DFT-PBEsol run on Pb7SnSe8 (Fm-3m), -1% biaxial strain in the (001) plane finished: strain energy = 2.805 meV atom⁻¹, average of the two in-plane principal stresses (tension taken as positive) = -1.599 GPa
DFT (r2SCAN) run on Y2C3N6 (C2/m), +2.4% biaxial strain in the (001) plane, other dimensions held finished: strain energy = 8.070 meV atom⁻¹, average of the two in-plane principal stresses (tension taken as positive) = 4.416 GPa
CHGNet 0.3.0+D3(BJ) (machine-learned potential) run on Cd4S3Se (Pm), +1.5% shear strain between [100] and [001] finished: strain energy = 0.093 meV atom⁻¹, τ_shear = 0.089 GPa
DFT-PBEsol run on Ag4 Au1 Cu1 Sn4 (Pm, monoclinic), biaxially strained by -2% in the (001) plane finished: strain energy = 2.479 meV atom⁻¹, average of the two in-plane principal stresses (tension taken as positive) = -0.932 GPa
r2SCAN-L run on LuGa2Al2 (I4/mmm), +1% biaxial strain in the (001) plane (remark: doubtful) finished: strain energy = 1.486 meV atom⁻¹
CHGNet 0.3.0 (machine-learned potential) run on Ag2 Al1 Cu2 Ga2 In1 Se4 Te4 (C2, monoclinic), biaxially strained by -1% in the (100) plane finished: strain energy = 0.417 meV atom⁻¹, average of the two in-plane principal stresses (tension taken as positive) = -0.231 GPa
HSEsol run on Cr1 P4 V3 (Pm, monoclinic), biaxially strained by -1% in the (001) plane finished: strain energy = 2.701 meV atom⁻¹, average of the two in-plane principal stresses (tension taken as positive) = -3.526 GPa
DFT-PBEsol run on NbCoCu4 (F-43m), -3% biaxial strain in the (001) plane finished: strain energy = 25.55 meV atom⁻¹, average of the two in-plane principal stresses (tension taken as positive) = -11.84 GPa